Calculated properties

[DFT (r2SCAN)] Mg2AuAl(0 0 1) (Cmcm): r²SCAN ΔE_ads(F) = -2.012 eV
[DFT (r2SCAN)] BiInTe (Pnma), (301) surface (remark: perhaps lowered by a distortion): surface energy = 0.37 J/m^2
[r2SCAN+rVV10] GdAg3Br6(1 1 1) (C2) (remark: perhaps lowered by a distortion): surface energy = 0.31 J/m^2
[r2SCANh] Bi7Ga16TaS32 (I4) (remark: the magnetic order is undecided): site magnetic moment (max.) = 1.03 μB, magnetization = 0.02 T
[the study of a defect (r2SCAN, against HSE06's band edges)] LaBiO3 (R3c), sulfur at an interstitial site: mid-gap defect formation energy in the most favourable chemical-potential limit = 2.41 eV, interstitial E_f at EF = Eg/2 (elemental chemical potential) = 1.15 eV
[DFT (r2SCAN)] purple plague (AuAl2) (Fm-3m), (110) surface, slab: large: r²SCAN ΔE_ads(H) = -0.597 eV
[r2SCAN+rVV10] MgMnTe2 (Pna2_1): crystal density = 4.31 g/cm^3, E_hull (compound itself excluded from the hull) = 20 meV atom⁻¹, cohesive energy of the solid = 3.35 eV/atom
[r2SCAN+rVV10] PrCd2Sb (P4/mmm): crystal density = 7.90 g/cm^3, E_hull (compound itself excluded from the hull) = 151 meV atom⁻¹, DOS at the Fermi level = 0.40 per eV per atom